Calculated properties

α-Cu2As2O7, neutral vacancy on the O sublattice (site 3 of 4), 44-atom simulation cell by optPBE-vdW (remark: not the ground state; doubtful: the moment doesn't fit the electron count, so bands are partly filled on this k-mesh) -> net magnetic moment of the simulation cell (spin only) 7.379 μB, largest on-site spin moment 0.618 μB
Cu2ZnSiS2Se2 (No. 5), Cl at the S position, with 25% chlorine by AM05 -> net magnetic moment of the simulation cell (spin only) 0.917 μB, largest on-site spin moment 0.200 μB
KNaHg2Br6 (No. 148), neutral vacancy on the Hg sublattice, 40-atom simulation cell by AM05 -> net magnetic moment of the simulation cell (spin only) 2 μB, largest on-site spin moment 0.114 μB
WTi2SiC4 (No. 156), Cr at the W position, substitution level 1/4 by optB86b-vdW -> net magnetic moment of the simulation cell (spin only) 2.025 μB, largest on-site spin moment 1.833 μB
LaCrP2O8 (No. 147), Ge at the P position, substitution level 1/6 by r2SCAN -> net magnetic moment of the simulation cell (spin only) 8 μB, largest on-site spin moment 2.370 μB
Ba4Bi2O (P21/m), neutral Ba vacancy (site 3 of 3), 28-atom cell by r2SCAN+D3(BJ) (remark: doubtful: the moment doesn't fit the electron count, so bands are partly filled on this k-mesh) -> net magnetic moment of the simulation cell (spin only) 1.006 μB, largest on-site spin moment 0.287 μB
ordered Sn0.25Si0.25Ge0.5 (No. 26), neutral vacancy on the Ge sublattice (site 1 of 2), 32-atom simulation cell by optPBE-vdW (remark: doubtful) -> net magnetic moment of the simulation cell (spin only) 0.472 μB, largest on-site spin moment 0.095 μB
Na2AgTlF6 (No. 146), neutral vacancy on the Na sublattice (site 2 of 2), 30-atom simulation cell by PBEsol+SOC -> net magnetic moment of the simulation cell (spin only) 0.984 μB, largest on-site spin moment 0.426 μB, magnitude of the largest atomic orbital magnetic moment 0.126 μB
UPd5Al2 (Fmmm), neutral N interstitial, 32-atom cell by HISS -> net magnetic moment of the simulation cell (spin only) 7.914 μB, largest on-site spin moment 1.889 μB
SiGe3N4O2 (No. 1), neutral vacancy on the N sublattice (site 4 of 4), 30-atom simulation cell by TASK -> net magnetic moment of the simulation cell (spin only) 1 μB, largest on-site spin moment 0.283 μB
hexagonal La2O3, Si at the O position (6-fold site), with 11.1% silicon by EV93 -> net magnetic moment of the simulation cell (spin only) 2 μB, largest on-site spin moment 0.461 μB
zircon-type HfSiO4, Fe at the Si position, substitution level 1/8 by LDA -> net magnetic moment of the simulation cell (spin only) 2 μB, largest on-site spin moment 1.490 μB
MgMn2Cl6 (C2/m), neutral Cu interstitial, 36-atom cell by r2SCAN+rVV10 (remark: not the ground state) -> net magnetic moment of the simulation cell (spin only) 39 μB, largest on-site spin moment 4.531 μB
RbBaRhF6 (F-43m), Ca substituting for Rb, 1 in 4 by r2SCAN+D3(BJ)-ATM -> net magnetic moment of the simulation cell (spin only) 1 μB, largest on-site spin moment 0.197 μB
CoNiCu2 (No. 187), Fe at the Ni position, substitution level 1/9 by PBEsol (remark: doubtful) -> net magnetic moment of the simulation cell (spin only) 18.69 μB
YCuW2O8 (P2/c), Pb substituting for Cu, 1 in 4 by PBEsol -> net magnetic moment of the simulation cell (spin only) 1 μB, largest on-site spin moment 0.098 μB
pyrite-type SnO2 (Pa-3), Ca substituting for Sn, 1 in 16 by DD-RSH-CAM -> net magnetic moment of the simulation cell (spin only) 2 μB
Li2BaSiTe4 (I-42m), Sb substituting for Te, 1 in 16 by LDA -> net magnetic moment of the simulation cell (spin only) 0.924 μB, largest on-site spin moment 0.205 μB
SrBi2O4 (No. 166), Ge at the Bi position, substitution level 1/8 by rVV10 (remark: doubtful: the moment doesn't fit the electron count, so bands are partly filled on this k-mesh) -> net magnetic moment of the simulation cell (spin only) 0.556 μB, largest on-site spin moment 0.050 μB
Na2LaO6I (No. 148), Ba at the La position, substitution level 1/7 by PBEsol+D3 -> net magnetic moment of the simulation cell (spin only) 0.925 μB, largest on-site spin moment 0.037 μB
Na2UTeO7 (No. 40), Pb at the Na position (8-fold site), substitution level 1/8 by TASK -> net magnetic moment of the simulation cell (spin only) 0.975 μB, largest on-site spin moment 0.370 μB
ordered In0.25Ga0.75N (No. 25), C at the N position (next to 2 Ga and 2 In), substitution level 1/16 by rMS-RPBEl -> net magnetic moment of the simulation cell (spin only) 1 μB, largest on-site spin moment 0.273 μB
Y3NO3 (No. 166), C at the N position, substitution level 1/4 by vdW-DF-cx -> net magnetic moment of the simulation cell (spin only) 1 μB, largest on-site spin moment 0.688 μB
Na3PuO4 (No. 69), W at the Pu position, substitution level 1/4 by r2SCAN -> net magnetic moment of the simulation cell (spin only) 10 μB, largest on-site spin moment 3.880 μB